Relaxed structures from a DFT study of an O vacancy near the interface of orthorhombic Hf0.5Zr0.5O2(100) on amorphous Al2O3

They can include metastable forms and reference structures, such as a clean host or a free molecule. Learned potentials proposed many of the starting structures, and made any amorphous part.

A periodic cell (Al54Hf25O180Zr25), relaxed in r2SCAN:
284
Lattice="11.3069 0 0 0.0483 11.343 0 0 0 24.4208" pbc="T T T"
O 8.567 6.143 0.097
O 3.523 8.19 0.097
O 4.52 10.748 0.077
O 6.328 1.415 0.155
O 1.38 3.454 0.157
O 4.652 4.435 0.244
O 8.978 2.159 0.449
O 7.657 9.089 0.359
O 10.15 10.19 0.416
O 11.059 6.482 0.499
O 1.882 11.013 0.488
Zr 4.139 6.402 1.007
Zr 6.509 10.88 0.959
Zr 1.916 1.71 1.133
Zr 8.825 4.274 1.12
Zr 11.123 8.34 1.264
Hf 1.051 5.114 1.394
Hf 7.549 7.321 1.388
Hf 5.583 2.93 1.479
Hf 3.291 9.752 1.471
Hf 9.922 0.68 1.588
O 3.796 1.807 1.793
O 10.625 4.055 2.04
O 5.958 6.197 2.029
O 1.571 8.639 2.064
O 8.204 11.1 2.058
O 9.47 7.967 2.427
O 0.466 1.162 2.517
O 7.34 3.408 2.526
O 2.795 5.684 2.485
O 5.135 10.214 2.469
O 8.364 5.722 2.736
O 3.894 8.017 2.711
O 6.042 1.257 2.792
O 1.639 3.445 2.76
O 10.6 10.313 2.88
O 0.375 6.461 3.062
O 7.118 8.56 3.107
O 2.673 10.926 3.132
O 9.436 1.828 3.239
O 4.897 3.984 3.153
Zr 8.832 9.688 3.725
Zr 4.351 0.647 3.766
Zr 11.17 2.938 3.79
Zr 6.607 5.157 3.784
Zr 2.14 7.457 3.778
Hf 9.871 6.41 4.05
Hf 7.584 1.843 4.084
Hf 3.1 4.117 4.086
Hf 5.357 8.664 4.086
Hf 0.834 10.922 4.117
O 3.194 2.059 4.612
O 10.02 4.382 4.644
O 5.437 6.605 4.614
O 0.971 8.883 4.65
O 7.743 11.131 4.663
O 0.164 1.31 5.139
O 6.948 3.567 5.138
O 2.428 5.844 5.097
O 9.231 8.126 5.098
O 4.713 10.399 5.13
O 8.1 5.866 5.346
O 5.828 1.313 5.416
O 1.333 3.58 5.398
O 3.581 8.139 5.376
O 10.392 10.393 5.445
O 8.852 2.046 5.841
O 4.356 4.301 5.82
O 11.143 6.589 5.792
O 6.63 8.848 5.808
O 2.126 11.113 5.838
Zr 1.965 1.82 6.419
Zr 8.752 4.114 6.397
Zr 4.245 6.372 6.396
Zr 11.027 8.646 6.412
Zr 6.527 10.913 6.42
Hf 9.996 0.636 6.735
Hf 5.508 2.895 6.744
Hf 0.968 5.168 6.716
Hf 7.788 7.435 6.714
Hf 3.281 9.708 6.751
O 6.099 6.26 7.223
O 3.799 1.736 7.305
O 10.593 3.994 7.289
O 1.56 8.598 7.294
O 8.337 10.835 7.326
O 0.475 1.123 7.741
O 7.274 3.427 7.748
O 2.745 5.682 7.688
O 9.545 7.961 7.77
O 5.066 10.211 7.813
O 8.471 5.686 7.981
O 3.925 7.964 8.003
O 10.668 10.215 8.041
O 6.159 1.167 8.063
O 1.627 3.408 8.058
O 0.391 6.299 8.448
O 9.416 1.774 8.496
O 4.909 3.997 8.488
O 7.179 8.517 8.455
O 2.704 10.814 8.507
Zr 6.645 5.169 9.015
Zr 2.147 7.39 9.015
Zr 4.407 0.589 9.071
Zr 11.124 2.877 9.062
Zr 8.862 9.721 9.1
Hf 0.842 10.823 9.309
Hf 7.625 1.855 9.434
Hf 3.117 4.005 9.376
Hf 9.903 6.397 9.363
Hf 5.405 8.586 9.418
O 5.388 6.542 9.823
O 3.202 1.974 9.949
O 0.947 8.811 9.918
O 10.075 4.37 10
O 7.722 11.179 9.986
O 2.469 5.732 10.238
O 0.207 1.196 10.31
O 7.031 3.593 10.352
O 9.319 8.115 10.425
O 4.755 10.336 10.523
O 8.076 5.895 10.552
O 10.318 10.441 10.64
O 1.316 3.485 10.739
O 3.54 8.067 10.673
O 5.745 1.354 10.752
O 6.804 8.899 11.013
O 8.895 2.018 11.183
O 4.375 4.227 11.237
O 11.138 6.601 11.188
O 2.12 10.917 11.203
Zr 1.881 1.555 11.553
Zr 4.116 6.276 11.649
Zr 8.625 4.169 11.677
Zr 11.077 8.755 11.662
Zr 6.526 10.867 11.738
Hf 0.803 5.046 11.921
Hf 7.896 7.424 11.977
Hf 3.405 9.542 12.13
Hf 10.007 0.607 12.191
Hf 5.336 2.74 12.25
O 5.921 6.84 12.343
O 10.453 4.107 12.675
O 2.367 5.923 12.743
O 8.458 10.672 12.716
O 3.431 1.964 12.783
O 1.522 8.529 12.799
O 0.386 1.627 12.953
O 7.101 3.394 12.993
O 8.323 5.712 13.118
O 9.688 8.076 13.136
O 11.13 10.353 13.119
O 5.208 9.81 13.19
O 6.146 0.931 13.262
O 3.83 7.706 13.447
O 7.389 8.273 13.834
O 9.411 1.951 13.931
O 1.375 3.869 13.904
Al 5.641 7.782 13.911
O 2.876 10.441 13.918
Al 10.962 2.958 13.964
Al 2.124 7.154 14.064
Al 8.68 9.509 14.099
Al 2.899 2.905 14.199
O 4.429 3.792 14.157
Al 1.207 9.91 14.205
Al 7.896 2.703 14.396
O 0.322 6.352 14.471
Al 7.699 5.721 14.779
O 5.944 6.071 14.791
Al 10.188 7.346 14.754
Al 6.398 0.348 14.9
Al 4.216 9.941 15.031
Al 4.504 5.158 15.238
O 1.583 8.416 15.298
O 7.785 10.566 15.275
O 8.115 4.119 15.437
Al 0.975 4.943 15.415
O 2.781 5.803 15.373
O 10.042 9.053 15.395
O 5.279 8.519 15.503
O 6.951 1.847 15.574
O 2.339 2.117 15.564
O 10.828 3.826 15.599
O 0.777 10.975 15.637
O 8.925 6.604 15.739
O 5.056 11.311 15.841
Al 1.65 0.906 16.509
O 3.232 9.923 16.546
Al 11.008 9.966 16.586
Al 9.399 3.921 16.671
O 4.469 4.885 16.996
Al 6.127 8.126 17.015
Al 2.193 8.635 16.965
Al 8.2 10.293 16.972
O 1.171 5.225 17.228
Al 7.292 1.993 17.281
O 9.052 2.285 17.326
O 7.854 8.619 17.341
O 6.658 6.434 17.401
O 9.803 10.887 17.436
Al 2.928 5.665 17.481
Al 4.329 10.97 17.527
O 0.449 1.398 17.733
Al 8.547 6.844 17.713
O 7.257 0.265 17.768
O 3.081 7.387 17.782
O 0.703 9.18 17.818
O 2.793 0.651 17.854
Al 5.934 4.905 18.024
O 9.051 5.03 17.971
O 5.34 9.383 17.95
O 6.429 3.225 18.079
O 10.332 7.16 18.215
Al 10.103 1.152 18.258
Al 0.199 5.855 18.585
O 5.036 0.196 19.078
Al 1.625 1.127 19.148
O 3.108 5.367 19.3
Al 11.29 8.329 19.287
Al 6.914 0.025 19.493
O 1.184 7.015 19.493
O 8.037 6.688 19.632
Al 4.992 9.202 19.641
O 1.67 2.88 19.723
O 10.213 2.117 19.785
O 10.854 4.76 19.802
O 5.923 5 19.794
Al 3.036 7.256 19.773
Al 9.025 5.098 19.939
O 4.953 7.465 19.915
O 3.198 9.232 19.859
O 0.505 11.211 19.917
O 8.826 0.146 19.967
Al 3.05 3.907 20.235
O 9.74 8.874 20.156
O 6.839 1.564 20.315
O 4.437 2.836 20.279
O 8.137 3.65 20.331
Al 4.389 1.084 20.443
Al 0.083 3.22 20.409
Al 6.3 3.315 20.358
O 6.454 9.944 20.424
O 2.707 0.588 20.504
Al 8.618 1.93 20.632
Al 6.281 6.533 20.616
Al 2.004 10.285 20.711
Al 10.279 10.561 20.663
O 0.722 9.01 20.94
Al 8.792 7.603 21.111
O 9.269 5.926 21.598
O 2.889 7.251 21.776
O 7.182 7.74 21.756
O 2.473 4.358 21.917
O 4.901 0.309 21.977
O 0.232 2.784 22.121
Al 6.126 10.308 22.114
O 6.232 3.179 22.235
O 5.629 5.931 22.298
O 8.813 1.982 22.392
O 0.336 6.451 22.446
Al 0.093 8.208 22.37
O 2.641 10.176 22.434
O 10.384 10.667 22.425
Al 2.017 5.971 22.611
O 5.138 8.901 22.567
O 9.618 8.199 22.76
Al 3.418 8.606 22.797
Al 1.798 3.036 22.914
O 7.498 10.77 23.079
Al 3.573 0.157 23.168
Al 6.133 7.467 23.176
Al 5.802 4.513 23.291
Al 9.998 5.94 23.271
O 2.76 1.678 23.407
Al 7.388 2.314 23.433
Al 10.225 2.461 23.408
Al 8.946 9.766 23.506
O 10.018 4.208 23.774
O 0.726 8.93 23.816
Al 0.336 10.735 23.827
O 11.222 1.159 24.27
O 2.365 5.861 24.331
O 7.061 3.854 24.414

A periodic cell (Al54Hf25O180Zr25, charge +1, net moment 1 μB), relaxed in r2SCAN:
284
Lattice="11.3069 0 0 0.0483 11.343 0 0 0 24.4208" pbc="T T T"
O 7.039 3.864 0.017
O 6.197 1.508 0.105
O 8.528 6.082 0.099
O 3.584 8.166 0.108
O 4.461 10.776 0.101
O 1.356 3.429 0.16
O 4.643 4.483 0.217
O 8.906 2.126 0.444
O 10.098 10.103 0.393
O 11.025 6.451 0.49
O 1.819 10.985 0.502
Zr 6.371 11.082 1.034
Zr 1.886 1.679 1.137
Zr 8.806 4.239 1.122
Zr 4.08 6.386 1.056
Zr 11.113 8.306 1.245
Hf 1.015 5.081 1.398
Hf 5.534 3.002 1.472
Hf 7.614 7.275 1.49
Hf 3.244 9.736 1.468
Hf 9.869 0.629 1.559
O 3.771 1.829 1.801
O 8.16 10.924 1.931
O 10.601 4.02 2.043
O 5.978 6.16 1.988
O 1.555 8.606 2.057
O 9.434 7.955 2.41
O 0.412 1.145 2.505
O 7.293 3.405 2.544
O 2.762 5.667 2.496
O 5.071 10.223 2.487
O 6.044 1.213 2.715
O 3.868 7.999 2.721
O 1.603 3.428 2.77
O 8.369 5.686 2.763
O 10.558 10.297 2.87
O 0.346 6.447 3.052
O 7.079 8.563 3.078
O 2.635 10.938 3.121
O 9.371 1.769 3.203
O 4.86 3.993 3.164
Zr 8.804 9.676 3.738
Zr 4.318 0.646 3.761
Zr 11.133 2.904 3.785
Zr 6.586 5.148 3.811
Zr 2.109 7.449 3.796
Hf 7.551 1.86 4.101
Hf 3.058 4.102 4.107
Hf 9.873 6.379 4.082
Hf 5.323 8.668 4.094
Hf 0.795 10.916 4.114
O 3.163 2.047 4.611
O 9.995 4.355 4.646
O 5.42 6.607 4.602
O 0.939 8.876 4.638
O 7.704 11.134 4.614
O 0.128 1.297 5.136
O 2.401 5.836 5.106
O 9.212 8.11 5.087
O 4.681 10.404 5.131
O 6.92 3.574 5.156
O 5.799 1.321 5.382
O 1.306 3.565 5.403
O 8.086 5.855 5.357
O 3.562 8.135 5.376
O 10.358 10.383 5.439
O 8.823 2.037 5.824
O 4.332 4.298 5.82
O 11.128 6.576 5.795
O 6.621 8.853 5.787
O 2.091 11.103 5.83
Zr 1.942 1.807 6.428
Zr 8.736 4.11 6.419
Zr 4.226 6.37 6.406
Zr 11.007 8.645 6.421
Zr 6.502 10.917 6.413
Hf 9.973 0.631 6.74
Hf 0.957 5.155 6.733
Hf 7.769 7.434 6.719
Hf 5.484 2.895 6.757
Hf 3.258 9.71 6.758
O 6.081 6.26 7.217
O 3.782 1.73 7.295
O 10.577 3.991 7.291
O 1.54 8.594 7.288
O 8.313 10.828 7.306
O 0.455 1.119 7.741
O 2.737 5.676 7.696
O 7.259 3.424 7.757
O 9.529 7.958 7.765
O 5.054 10.211 7.804
O 6.143 1.168 8.05
O 8.453 5.688 7.983
O 3.907 7.967 8.002
O 10.647 10.217 8.04
O 1.609 3.407 8.062
O 0.381 6.3 8.447
O 7.164 8.517 8.445
O 9.398 1.774 8.485
O 4.894 3.996 8.486
O 2.688 10.817 8.501
Zr 6.633 5.17 9.025
Zr 2.134 7.392 9.024
Zr 4.396 0.587 9.076
Zr 11.108 2.873 9.073
Zr 8.843 9.72 9.107
Hf 0.826 10.826 9.314
Hf 7.611 1.86 9.441
Hf 3.103 4.009 9.385
Hf 9.894 6.398 9.369
Hf 5.394 8.59 9.422
O 5.379 6.547 9.821
O 3.194 1.975 9.942
O 0.94 8.816 9.916
O 10.06 4.373 9.992
O 7.714 11.184 9.977
O 2.453 5.738 10.247
O 0.2 1.202 10.314
O 7.013 3.599 10.362
O 9.316 8.12 10.424
O 4.75 10.34 10.518
O 8.068 5.902 10.552
O 10.313 10.445 10.641
O 1.311 3.489 10.741
O 3.536 8.072 10.674
O 5.741 1.355 10.75
O 6.806 8.907 11.002
O 8.892 2.025 11.173
O 4.368 4.237 11.23
O 11.134 6.606 11.187
O 2.115 10.923 11.198
Zr 1.881 1.56 11.559
Zr 8.626 4.178 11.681
Zr 4.119 6.285 11.653
Zr 11.077 8.763 11.669
Zr 6.524 10.874 11.745
Hf 0.815 5.06 11.924
Hf 7.899 7.436 11.979
Hf 3.404 9.552 12.132
Hf 10.005 0.615 12.194
Hf 5.346 2.757 12.244
O 5.925 6.852 12.343
O 10.46 4.117 12.667
O 2.378 5.937 12.749
O 8.459 10.676 12.714
O 3.441 1.974 12.773
O 1.525 8.54 12.801
O 0.386 1.632 12.955
O 7.105 3.415 12.991
O 8.333 5.728 13.113
O 9.698 8.088 13.145
O 11.133 10.364 13.123
O 5.211 9.834 13.183
O 6.173 0.952 13.267
O 3.839 7.724 13.453
O 7.396 8.289 13.833
O 9.408 1.967 13.926
O 1.389 3.873 13.897
Al 5.65 7.785 13.918
O 2.883 10.454 13.918
Al 10.967 2.97 13.956
O 4.447 3.806 14.146
Al 2.137 7.165 14.07
Al 8.691 9.522 14.107
Al 2.918 2.917 14.193
Al 1.214 9.923 14.21
Al 7.891 2.717 14.395
O 0.341 6.361 14.475
Al 7.712 5.744 14.773
O 5.957 6.088 14.795
Al 10.212 7.362 14.762
Al 6.416 0.373 14.91
Al 4.236 9.955 15.024
Al 4.527 5.16 15.244
O 1.598 8.425 15.302
O 7.81 10.595 15.283
O 8.119 4.141 15.423
Al 1 4.947 15.412
O 2.803 5.806 15.377
O 10.063 9.07 15.404
O 5.305 8.539 15.504
O 6.942 1.881 15.59
O 2.382 2.129 15.567
O 10.845 3.84 15.586
O 0.798 10.99 15.645
O 8.941 6.617 15.737
O 5.075 11.322 15.842
Al 1.691 0.916 16.506
O 3.262 9.923 16.544
Al 9.411 3.957 16.638
Al 11.036 9.977 16.597
O 4.5 4.895 17.005
Al 6.16 8.149 17.012
Al 2.225 8.635 16.964
Al 8.228 10.324 16.982
O 1.2 5.211 17.228
Al 7.295 2.034 17.296
O 9.063 2.322 17.287
O 7.889 8.644 17.341
O 6.677 6.46 17.414
O 9.837 10.919 17.449
Al 2.951 5.662 17.483
Al 4.353 10.973 17.526
O 0.498 1.428 17.729
Al 8.583 6.858 17.707
O 7.296 0.303 17.786
O 3.109 7.384 17.789
O 0.742 9.19 17.82
O 2.813 0.639 17.862
O 9.071 5.039 17.954
O 5.376 9.394 17.965
O 6.447 3.261 18.135
Al 5.945 4.95 18.064
Al 10.144 1.216 18.174
O 10.379 7.157 18.198
Al 0.225 5.84 18.582
O 5.057 0.222 19.062
Al 1.655 1.106 19.163
O 3.143 5.358 19.307
Al 0.04 8.325 19.276
Al 6.919 0.036 19.502
O 1.217 6.992 19.5
O 8.096 6.684 19.606
O 1.677 2.856 19.75
Al 5.014 9.211 19.651
O 10.208 2.062 19.763
O 10.867 4.728 19.781
Al 3.071 7.246 19.776
O 5.957 5.049 19.853
Al 9.042 5.074 19.91
O 3.225 9.217 19.859
O 0.54 11.197 19.941
O 4.99 7.481 19.96
O 8.771 0.105 20.057
O 9.802 8.88 20.11
Al 3.051 3.898 20.241
O 6.812 1.569 20.345
O 4.452 2.853 20.274
Al 6.319 3.336 20.337
O 8.164 3.622 20.3
Al 4.43 1.103 20.442
Al 0.072 3.182 20.397
O 2.749 0.571 20.522
O 6.422 9.997 20.468
Al 8.608 1.899 20.629
Al 10.283 10.567 20.645
Al 6.351 6.591 20.651
Al 2.039 10.262 20.724
O 0.779 8.977 20.95
Al 8.891 7.589 21.048
O 9.275 5.893 21.581
O 7.291 7.861 21.654
O 2.952 7.216 21.802
O 2.49 4.332 21.938
O 4.92 0.368 22.013
O 0.206 2.757 22.116
O 6.248 3.266 22.22
Al 6.157 10.395 22.158
O 8.781 1.98 22.389
O 0.366 6.398 22.445
Al 0.162 8.157 22.364
O 2.713 10.12 22.434
O 10.364 10.636 22.414
O 5.837 6.101 22.465
Al 2.047 5.944 22.623
O 9.692 8.142 22.71
O 5.248 8.945 22.659
Al 3.531 8.569 22.798
Al 1.77 3.015 22.91
Al 3.561 0.157 23.145
Al 6.448 7.689 23.191
O 7.488 10.789 23.23
Al 5.845 4.58 23.301
Al 9.992 5.914 23.258
O 2.701 1.641 23.419
Al 7.359 2.347 23.419
Al 10.193 2.434 23.399
Al 8.942 9.694 23.443
O 10.003 4.177 23.782
O 0.736 8.904 23.824
Al 0.291 10.695 23.825
O 11.156 1.117 24.274
O 2.345 5.857 24.359
O 7.571 8.632 24.373

A periodic cell (Al54Hf25O180Zr25, charge +1, net moment 1 μB), relaxed in r2SCAN:
284
Lattice="11.3069 0 0 0.0483 11.343 0 0 0 24.4208" pbc="T T T"
O 6.243 1.503 0.09
O 1.373 3.405 0.143
O 8.52 6.249 0.101
O 3.633 8.17 0.104
O 4.473 10.763 0.098
O 4.729 4.512 0.174
O 10.078 10.065 0.322
O 6.835 8.717 0.367
O 8.993 2.185 0.479
O 11.068 6.46 0.504
O 1.811 10.977 0.532
Zr 6.439 10.951 0.938
Zr 1.912 1.655 1.13
Zr 8.832 4.298 1.112
Zr 4.123 6.392 1.05
Zr 11.131 8.337 1.213
Hf 5.566 2.976 1.433
Hf 1.047 5.069 1.403
Hf 9.878 0.625 1.534
Hf 3.272 9.729 1.472
Hf 7.647 7.34 1.595
O 3.793 1.839 1.784
O 10.616 4.031 2.038
O 6.007 6.231 1.998
O 1.572 8.584 2.044
O 8.191 10.916 1.962
O 9.479 7.967 2.433
O 0.419 1.153 2.485
O 7.316 3.422 2.507
O 2.779 5.649 2.497
O 5.103 10.202 2.496
O 6.065 1.229 2.716
O 3.878 7.995 2.727
O 1.62 3.415 2.763
O 8.391 5.687 2.787
O 10.614 10.283 2.824
O 4.883 4.007 3.131
O 0.372 6.408 3.078
O 2.658 10.946 3.111
O 9.391 1.75 3.203
O 7.149 8.558 3.221
Zr 4.364 0.644 3.737
Zr 11.144 2.9 3.771
Zr 6.592 5.139 3.804
Zr 2.12 7.434 3.789
Zr 8.862 9.707 3.764
Hf 7.563 1.852 4.074
Hf 3.082 4.095 4.09
Hf 9.901 6.375 4.097
Hf 5.334 8.673 4.101
Hf 0.824 10.915 4.092
O 3.191 2.041 4.601
O 5.431 6.598 4.606
O 0.95 8.873 4.631
O 7.724 11.137 4.636
O 10.015 4.352 4.652
O 0.151 1.292 5.121
O 6.939 3.567 5.138
O 2.423 5.827 5.107
O 9.236 8.111 5.109
O 4.692 10.408 5.136
O 5.815 1.319 5.379
O 1.323 3.559 5.395
O 8.099 5.853 5.366
O 3.573 8.133 5.378
O 10.364 10.389 5.412
O 8.843 2.041 5.822
O 4.355 4.294 5.808
O 11.15 6.576 5.808
O 6.601 8.85 5.838
O 2.098 11.093 5.828
Zr 1.958 1.8 6.408
Zr 8.749 4.106 6.41
Zr 4.239 6.367 6.396
Zr 11.02 8.647 6.413
Zr 6.512 10.915 6.414
Hf 9.984 0.636 6.727
Hf 5.497 2.89 6.743
Hf 0.977 5.146 6.726
Hf 7.779 7.434 6.717
Hf 3.272 9.706 6.753
O 6.091 6.256 7.221
O 3.794 1.726 7.292
O 10.588 3.992 7.293
O 1.553 8.588 7.286
O 8.329 10.826 7.308
O 0.463 1.123 7.733
O 7.266 3.421 7.748
O 2.751 5.67 7.697
O 9.544 7.958 7.771
O 5.06 10.211 7.817
O 6.155 1.164 8.044
O 8.463 5.684 7.988
O 3.917 7.964 8.002
O 10.663 10.216 8.024
O 1.622 3.402 8.056
O 9.407 1.773 8.482
O 4.902 3.989 8.481
O 0.392 6.29 8.452
O 7.179 8.508 8.465
O 2.694 10.817 8.5
Zr 6.636 5.171 9.016
Zr 2.139 7.39 9.014
Zr 4.4 0.591 9.065
Zr 11.118 2.876 9.061
Zr 8.856 9.721 9.094
Hf 0.834 10.829 9.302
Hf 7.616 1.86 9.426
Hf 3.111 4.01 9.375
Hf 9.9 6.4 9.36
Hf 5.397 8.589 9.415
O 5.381 6.545 9.822
O 3.193 1.974 9.942
O 0.941 8.818 9.909
O 10.071 4.374 9.999
O 7.717 11.182 9.974
O 2.458 5.736 10.245
O 0.199 1.2 10.31
O 7.024 3.597 10.352
O 9.316 8.122 10.424
O 4.747 10.342 10.524
O 8.072 5.9 10.553
O 10.313 10.448 10.635
O 5.744 1.36 10.734
O 1.312 3.488 10.736
O 3.535 8.07 10.672
O 6.799 8.907 11.015
O 8.892 2.025 11.175
O 4.373 4.236 11.222
O 11.136 6.613 11.186
O 2.111 10.92 11.2
Zr 1.877 1.56 11.551
Zr 4.112 6.28 11.648
Zr 8.627 4.173 11.67
Zr 11.076 8.767 11.655
Zr 6.525 10.876 11.724
Hf 0.804 5.059 11.909
Hf 7.894 7.433 11.968
Hf 3.401 9.549 12.122
Hf 10.008 0.621 12.184
Hf 5.337 2.751 12.233
O 5.92 6.851 12.342
O 10.456 4.124 12.671
O 8.452 10.686 12.71
O 3.429 1.984 12.77
O 2.365 5.921 12.75
O 1.519 8.541 12.795
O 0.379 1.645 12.953
O 7.097 3.41 12.988
O 8.335 5.726 13.113
O 9.69 8.097 13.137
O 11.124 10.366 13.124
O 6.131 0.938 13.247
O 5.213 9.804 13.194
O 3.824 7.713 13.444
O 7.399 8.271 13.845
O 9.406 1.982 13.934
O 1.365 3.87 13.939
Al 5.637 7.814 13.895
O 2.879 10.456 13.91
Al 10.953 2.982 13.968
O 4.424 3.825 14.13
Al 2.118 7.167 14.057
Al 8.683 9.524 14.089
Al 2.905 2.918 14.194
Al 1.209 9.926 14.2
Al 7.892 2.735 14.395
O 0.321 6.373 14.469
Al 10.194 7.368 14.741
Al 7.685 5.756 14.752
O 5.938 6.103 14.799
Al 6.402 0.356 14.88
Al 4.22 9.955 15.019
Al 4.492 5.185 15.213
O 1.582 8.43 15.294
O 7.797 10.585 15.27
O 8.065 4.158 15.444
Al 0.963 4.965 15.418
O 2.77 5.821 15.382
O 10.038 9.065 15.412
O 5.277 8.533 15.495
O 6.956 1.853 15.559
O 2.407 2.099 15.563
O 10.789 3.885 15.606
O 0.791 10.987 15.644
O 8.938 6.605 15.741
O 5.075 11.311 15.841
Al 1.708 0.896 16.506
O 3.233 9.934 16.538
Al 11.024 9.98 16.589
Al 9.353 4.013 16.672
O 4.472 4.89 16.97
Al 6.131 8.142 16.995
Al 2.203 8.636 16.957
Al 8.226 10.316 16.962
O 1.161 5.232 17.236
Al 7.306 1.997 17.258
O 9.06 2.35 17.287
O 7.871 8.637 17.323
O 6.664 6.462 17.433
O 9.829 10.934 17.444
Al 2.927 5.66 17.473
Al 4.351 10.959 17.52
Al 8.559 6.888 17.636
O 0.513 1.427 17.723
O 7.295 0.284 17.779
O 3.08 7.382 17.786
O 0.7 9.16 17.814
O 2.832 0.644 17.871
O 5.343 9.372 17.939
Al 5.946 4.885 17.959
O 8.933 5.089 18.012
O 6.436 3.211 18.067
Al 10.156 1.243 18.151
O 10.305 7.138 18.275
Al 0.209 5.844 18.612
O 5.061 0.147 19.087
Al 1.674 1.115 19.166
O 3.103 5.348 19.3
Al 11.319 8.327 19.304
Al 6.941 0.022 19.5
O 1.192 6.999 19.507
Al 5.005 9.24 19.637
O 1.661 2.861 19.746
O 5.841 4.964 19.734
O 10.195 2.078 19.752
O 10.815 4.731 19.783
O 7.9 6.815 19.825
Al 3.041 7.256 19.758
O 3.212 9.218 19.837
O 4.956 7.488 19.928
O 0.558 11.203 19.927
Al 9 5.14 19.977
O 8.768 0.123 20.074
Al 3.061 3.873 20.226
O 9.79 8.899 20.154
O 6.813 1.572 20.331
O 4.445 2.8 20.252
Al 6.282 3.315 20.328
O 8.125 3.666 20.312
Al 0.059 3.195 20.402
O 6.503 9.915 20.389
O 2.767 0.574 20.532
Al 4.465 1.053 20.462
Al 6.241 6.467 20.465
Al 8.602 1.932 20.629
Al 10.297 10.595 20.608
Al 2.054 10.267 20.724
O 0.798 8.977 20.944
Al 8.863 7.692 21.184
O 9.278 5.984 21.6
O 2.953 7.197 21.803
O 2.546 4.283 21.934
O 5.035 0.253 21.976
O 0.204 2.775 22.119
Al 6.341 10.225 22.128
O 6.209 3.36 22.199
O 7.7 8.599 22.241
O 6.228 6.215 22.265
O 8.766 2.018 22.395
O 0.447 6.325 22.436
Al 0.329 8.088 22.373
O 2.742 10.126 22.42
O 10.373 10.639 22.365
O 5.225 8.874 22.511
Al 2.114 5.879 22.637
O 9.914 8.05 22.831
Al 3.525 8.563 22.798
Al 1.793 2.97 22.899
Al 3.655 0.138 23.104
Al 9.021 9.7 23.229
Al 5.968 4.741 23.287
Al 10.039 6.022 23.28
Al 6.416 7.759 23.263
O 2.746 1.602 23.388
Al 7.307 2.388 23.367
Al 10.189 2.482 23.425
O 7.521 10.795 23.375
O 9.991 4.255 23.765
O 0.846 8.922 23.809
Al 0.321 10.691 23.812
O 11.163 1.099 24.229
O 7.117 3.903 24.384
O 2.392 5.834 24.367
